First-principles data

At the r²SCAN level, H1 N1 Th1 in F-43m, No. 216 shows an E_form of -1.46 eV atom⁻¹.
At the r²SCAN+U level, NiMn2F6 in P2 shows a total magnetic moment per atom of 0.56 μB per atom.
At the r²SCAN+rVV10 level, the lithium silver barium fluoride LiAgBaF6 in I-4, No. 82 shows a V/N of 14.7 Å³/atom.
According to G0W0 from r²SCAN, before the exciton, the cesium sodium bromide Cs5Na3Br8 in Pmmm, No. 47 has a theoretical G₀W₀ quasiparticle gap (excitonic effects neglected) of 6.38 eV.
At the HSE level, cubic ZnZrF6 shows a theoretical minimum direct band gap of 8.69 eV.
At the r²SCAN level, As4 Cu1 Ga1 Si2 in I-42m, No. 121 shows an E_form of -0.18 eV atom⁻¹.
According to r²SCAN, GdLuCu2Ge2 in P3m1 has a V/N of 18.5 Å³/atom.
At the HSE level, LiAlH4 in P21/c shows a theoretical E_gap of 4.70 eV.
At the r²SCAN level, the lithium bismuth oxide Li7BiO6 in R3, No. 146 shows a volumetric mass density of 4.29 g cm⁻³, a formation energy with respect to competing phases of 16 meV per atom and an atomization energy per atom of 3.98 eV atom⁻¹.
According to r²SCAN, Li2 Mg1 O4 Si1 in Pc, No. 7 has a volumetric mass density of 2.64 g cm⁻³, a formation energy with respect to competing phases of -24 meV per atom and an atomization energy per atom of 5.43 eV atom⁻¹.
According to r²SCAN+rVV10, the gadolinium iron germanide GdFe2Ge2 in I4/mmm, No. 139 has a bulk modulus K of 116 GPa.
According to r²SCAN+D4, As4O4Cl12 in I-4 has a theoretical minimum direct band gap of 2.13 eV.